Calculated properties

α-phase Al2O3(0001) surface after hydroxylation, with an areal density of bridging OH of 15.3 nm⁻², reaction O-H* + Hf(NEtMe)4 → O-Hf(NEtMe)3* + HNEtMe (first ligand exchange), slab model with a 1.37 nm² lateral cell by ωB97M-V//r²SCAN+rVV10 (remark: not checked against measurements; other bonds change too) => energy change on going from the separated reactants to the separated products -1.98 eV
a free-standing (100) film of 6 cation layers cut from polar orthorhombic (Pca21) Hf0.5Zr0.5O2, polar axis c, Hf and Zr in alternate planes, with 1 × (O replaced by NH) on each face per 26 Å² cell by r²SCAN+rVV10 (remark: not checked against measurements) => average cation–NH bond length for 2-fold coordinated NH on the negative polar surface 2.11 Å, Bader charge averaged over NH species bonded to 2 cations at the surface with negative bound charge -1.17 e, mean d(M–O_2c) at the P⁻ surface 2.01 Å, average Bader charge of O bonded to 2 cations at the negative polar face -1.28 e, mean d(M–O_3c) at the P⁻ surface 2.07 Å, average Bader charge of O bonded to 3 cations at the negative polar face -1.31 e
the gas-phase reaction TaCl4(NHEt) → TaCl4 + NHEt by ωB97M-V//PBE0-D3(BJ) (remark: not checked against measurements) => bond dissociation energy at 298 K (as an enthalpy) 322.7 kJ/mol, Gibbs energy change on reaction at 298 K and 1 bar 268 kJ/mol, Gibbs energy change on reaction at 500 K and 1 bar 230 kJ/mol, Gibbs energy change on reaction at 700 K and 1 bar 192 kJ/mol
(001)-(2×1) surface of Si, clean away from the reaction site, reaction SiHCl* → SiH* + Cl* (decomposition of an adsorbed fragment; the group's Cl moves to a surface Si atom that is two bonds from its site) bridging the two atoms of one dimer (Si and Si), slab model with a 2.36 nm² lateral cell by HSE06-D3(BJ)//r²SCAN+rVV10 (remark: not checked against measurements) => reaction energy 0.12 eV
reaction Al(C2H5)2(hfac)* → Al(C2H5)(hfac)* + C2H5* on Al-terminated θ-CuAl2(001), hfac: hexafluoroacetylacetonate by rev-vdW-DF2 (remark: this method puts whole depositions too far uphill) => ΔE of reaction with adsorbates at infinite separation -0.33 eV
4H-SiC (P63mc) with a substitutional B concentration of 3.0×10²¹/cm³ (6.25% of Si lattice sites), ordered neutral h-site dopants, 4 C neighbors, undoped-host lattice (r2SCAN), site sym. 3m, w/o SOC by HSE06 on r²SCAN geometries (remark: not checked against measurements; another form is close in energy, and other methods may prefer it) => relative band velocity at EF (doped/undoped, with the dopant-array band-folding correction) 1.05, unfolded spectral weight at the Fermi wave vector kF 81 %, projection of the band onto B atoms at the Fermi surface 4.3 %, band weight on replaced host atom (undoped, at FS) 1.8 %
gaseous SiPh, name: phenylsilicon by ωB97X-D3(BJ) => vibrational zero-point energy 2.477 eV
Co(0001) (clean surface), reaction HfCp(OMe)3 → Hf(C5H5)(OMe)2* + OMe* (HfCp(OMe)3 = (cyclopentadienyl)trimethoxohafnium), supercell area 0.84 nm², p_gas = 10 Pa by transition-state theory on rev-vdW-DF2//r²SCAN+rVV10 (remark: this method missed its lab check on sticking probabilities; crowded by its periodic images) => log10 of the rate constant from the adsorbed state in s⁻¹ at 250 °C 8.7
amorphous InGaZnO4 (cooled at 270 K/ps), O atom (bonded to 2 In, 1 Ga and 1 Zn; 3.25 Å from the defect) at an O vacancy (charge 0; the missing O was bonded to 1 In, 2 Ga and 1 Zn; nearest metals In at 1.2 Å, Ga at 1.7 Å, Ga at 2.3 Å, Zn at 2.6 Å and In at 3.6 Å) by HSE06 on r²SCAN geometries (remark: such values missed their lab check; a learned potential made the glass) => ¹⁷O quadrupolar coupling constant C_Q 2.28 MHz
process AlBr3(C2H4)(g) + e⁻ → AlBr2(C2H4)(g) + Br⁺(g) + 2e⁻ by PBE0-D3(BJ)//ωB97X-D3(BJ) (remark: not checked against measurements) => thermodynamic threshold (T = 0 K) 15.29 eV
La-doped layered hexagonal GaN (8.33% of cation sites, layers held flat), epitaxial constraint: wurtzite-phase (0001), biaxial strain +1%, single quasirandom configuration, Ga44La4N48 by HSE06 on r²SCAN+rVV10 geometries (remark: this method missed its lab check) => calculated band gap Eg (counting any defect levels) 2.84 eV
a-SiO2 slab with 4.1 surface OH per nm², reaction O-[C3H9Si]* + Hf(OiPr)4 → O-Hf(OiPr)3* + [C3H9Si]OiPr (Hf(OiPr)4 = tetraisopropoxohafnium) at a full inhibitor layer of (dimethylamino)trimethylsilane (bound by SiMe3(NMe2) + H* → SiC3H9* + C2H7N; 2.8 per nm²), 1.45 nm² of surface per supercell by r²SCAN+rVV10 (remark: an unconfirmed saddle; one patch of a glass that a learned potential made; the slab has a lower form) => shorter reacting Si-O distance at the transition state 1.81 Å, longer reacting Si–O bond distance at the saddle point 2.45 Å, shorter reacting Hf-O distance at the transition state 2.02 Å, longer reacting Hf–O bond distance at the saddle point 2.47 Å
aqueous conversion of [Zn(C6H4O2)(OH)(H2O)]⁻ (distorted tetrahedral, singlet, ligand bound by 2 phenolic O) to [Zn(C6H4O2)(OH)(H2O)2]⁻ (trigonal bipyramidal, singlet, ligand bound by 2 phenolic O), balanced by liquid water; ligand, in any protonation state: catecholate by LC-ωPBE-D3(BJ)/SMD//B3LYP-D4 with no outer waters (remark: not checked against measurements) => ΔG° at 25 °C 18.3 kJ/mol
gaseous GeClBr2, name: dibromochlorogermyl radical by ωB97X-D3(BJ) => vibrational zero-point energy 0.087 eV
the reaction NH* → H* + N* on Mo(110) precovered with 12.5 NH per nm², 1.12 nm² cell by harmonic transition-state theory on optB88-vdW//rev-vdW-DF2 (remark: the same calculation in rev-vdW-DF2 missed its lab check on clean surfaces' barriers) => log10 kb (s⁻¹ per site, unit coverages) at 300 °C -0.2
surface reaction HCOOH* + Cl* ⟶ HCOO* + HCl* on the W(110) slab by rev-vdW-DF2 (remark: a lower path, on which other bonds change too, may exist) => length of the breaking O-H bond in the transition state 2.09 Å, H-Cl separation at the saddle point for the nascent bond 1.32 Å, rigid-slab imaginary frequency at the first-order saddle point, given as a positive number 154 cm^-1, Q_ads^TS (Bader, net) -1.39 e, change in forward activation energy on including zero-point energy -0.12 eV
atomic Cl adsorbed on Si-terminated HfSi(210) (axes b < c < a) by r²SCAN+rVV10//rev-vdW-DF2 (remark: the same calculation in rev-vdW-DF2 missed its lab check on binding energies) => adsorption Gibbs free energy ΔG_ads(T, p) at T = 200 °C and p = 10 Pa, harmonic approximation -3.13 eV, adsorption Gibbs free energy ΔG_ads(T, p) at T = 300 °C and p = 10 Pa, harmonic approximation -2.93 eV, adsorption Gibbs free energy ΔG_ads(T, p) at T = 400 °C and p = 10 Pa, harmonic approximation -2.73 eV
alpha-SnO, interstitial Co atom, using elemental reference phases for the atomic chemical potentials by rev-vdW-DF2 with HSE06 band edges (remark: an unsure finite-size correction; a lower state may be missing; not checked against measurements) => formation energy ΔEf with the Fermi level at the center of the bandgap 2.70 eV, most stable charge state with the Fermi level at midgap 1 e
C replacing Si at the (101) twin boundary in C54-phase TiSi2, 0.80 nm² of boundary area per solute atom, cell axes in order of increasing length a, b, c by PBEsol (remark: not checked against measurements; the solute relaxes over 1 Å off that site) => min E_seg vs. substitutional solute in bulk TiSi2 (E_seg < 0: segregation favored) -1.52 eV
a-MgAl2O4, reaction Al-O + H2O → Al-OH + H-O of one molecule with one Al-O bond, at a representative 1.82 Å Al–O bond, with the attacked Al coordinated by 5 O, and the leaving O by 2 Al and 1 Mg at 98° and 116° to that bond by PBE0-D3(BJ) on r²SCAN+rVV10 geometries (remark: the same calculation in r2SCAN+rVV10 missed its lab check on reaction energies; a learned potential made the glass; other bonds change too; the search is unsure in glasses with a metal; the molecule falls apart with no barrier; includes a lasting rearrangement of the glass) => reaction energy ΔE referenced to the isolated molecule and the bare glass, negative if favorable 0.24 eV
SiMe2(NMe2)2 adsorbed on a free monolayer of MoS2, associative (non-dissociative) adsorption at 0.72 nm⁻² by HSE06-D3//r²SCAN+rVV10 (remark: not checked against measurements) => E_ads (negative for stable adsorption) -0.75 eV
Ru(0001) (clean surface), tricarbonyl(1,3-cyclohexadiene)ruthenium adsorbed on a full inhibitor layer of ethanol (bound by EtOH → C2H5O* + ½ H2; 5.7 per nm²), less one molecule per cell,, 1.57 nm² of surface per supercell by optB88-vdW//r²SCAN+rVV10 (remark: not checked against measurements; it binds more strongly between the inhibitors) => molecular adsorption energy (negative if bound) -0.88 eV
clean (100)-oriented TiN surface, reaction SiMe3(NEt2) → C7H18NSi* + H* (by C-H scission, with the H going to the surface's N; SiMe3(NEt2) = (diethylamino)trimethylsilane), 1.16 nm² of surface per supercell by r²SCAN+rVV10 => QTAIM charge of the reacting Ti atom at the transition state 1.87 e, QTAIM charge of the reacting N atom at the transition state -1.73 e, QTAIM charge of the reacting C atom at the transition state -1.19 e, QTAIM charge of the reacting H atom at the transition state 0.34 e
SiMe3Cl adsorbed on Ge(100)-(2×1), with one OH and one H on each dimer, and every OH on the same side of the row, associative (non-dissociative) adsorption at 0.78 nm⁻² by ωB97M-V//r²SCAN+rVV10 (remark: not checked against measurements; at best metastable, as a reacted form is lower in r2SCAN+rVV10) => E_ads (negative for stable adsorption) -0.55 eV